Crystal & Space group & Case & Functional & Remark & Surface energy [J m⁻²] \\
\hline
SrCuRhSb₂(100) & P4/nmm, tetragonal & 9.1 Å thick layer & GGA-PBEsol & - & 0.82 \\
Mg₃LaY₂Ir₃(010) & Amm2, orthorhombic & 12.5 Å thick layer & vdW-DF-C09 & doubtful: it includes the strain energy of another functional's geometry & 1.68 \\
Mn₂Zr₂CGe₂(100) & I4/mmm, tetragonal & 5.7 Å thick layer & HSE03 & doubtful: it includes the strain energy of another functional's geometry & 1.75 \\
HfPt₂Au(110) & P4/mmm, tetragonal & 9.7 Å thick layer & r²SCAN+SOC & - & 1.41 \\